Ca3AsN (space group Pnma), (001) surface by DFT (r2SCAN) (remark: may be polar) → surface energy γ 1.1 J/m2
Ba8Zn4TaW3O24 (space group Pm-3m, No. 221), (221) surface by DFT (r2SCAN) → surface energy γ 1.1 J/m2
KCu15InGa8Al7Te32 (space group P1, No. 1), (1-10) surface by DFT (r2SCAN) → surface energy γ 0.3 J/m2
La2Ti3O9 (space group P2/m, No. 10), (100) surface by DFT (r2SCAN) → surface energy γ 1.0 J/m2
Ti2Ir3Ga (space group C2/m), (001) surface by DFT (PBEsol) → surface energy γ 2.3 J/m2
Li3Ga3N4 (space group I-42m, No. 121), (110) surface by DFT (r2SCAN) → surface energy γ 0.8 J/m2
LiAlC (space group F-43m, No. 216), (331) surface by DFT (r2SCAN) (remark: may be polar) → surface energy γ 1.7 J/m2
W4SbAs2Se8 (space group P-1, No. 2), (001) surface by r2SCAN+D4 → surface energy γ 0.2 J/m2
AcTe3 (space group Cmcm), (010) surface by vdW-DF-cx → surface energy γ 0.2 J/m2
Pd2ZnSi (space group P21), (010) surface by DFT (r2SCAN) → surface energy γ 1.2 J/m2
SnGe19Si12 (space group I-43m, No. 217), (411) surface by DFT (r2SCAN) (remark: may be polar) → surface energy γ 1.3 J/m2
MgB2C2 (space group Cmce, No. 64), (001) surface by DFT (r2SCAN) (remark: may be polar) → surface energy γ 1.6 J/m2
LuRu2P2 (space group I4/mmm, No. 139), (001) surface by DFT (r2SCAN) → surface energy γ 1.3 J/m2
Rb2AgVSe4 (space group Fddd), (011) surface by r2SCAN+rVV10 (remark: perhaps lowered by a distortion) → surface energy γ 0.1 J/m2
Ta3Pd6Hg2 (space group Immm, No. 71), (001) surface by r2SCAN+rVV10 → surface energy γ 1.0 J/m2
BeSb2 (space group C2/c, No. 15), (11-2) surface by r2SCAN+rVV10 → surface energy γ 0.8 J/m2